{"formula": "MgRuSn", "sg": "Pmmm", "xc": "DFT (LDA)", "atomic volume [Å^3/atom]": 19.5}
{"formula": "monoclinic InGaAl2P2Sb2", "sg": "No. 3", "case": "+2.4% equibiaxial strain in (001)", "xc": "DFT (r2SCAN)", "atomic volume [Å^3/atom]": 26.5}
{"formula": "trigonal CsK2F3", "sg": "No. 164", "xc": "hybrid DFT (HSE06)", "E_f [eV/atom]": -2.75}
{"formula": "Pd3Al", "sg": "P63/mmc", "xc": "SevenNet-0 (machine-learned potential)", "lowest zone-centre optic mode frequency (negative when imaginary) [cm-1]": -47.49}